Calculated properties

A (11-20)-oriented surface of MgTe2Zn [R3m, No. 160] (4.4 Å slab) was studied in HSEsol, where its theoretical band gap Eg equals 3.4 eV.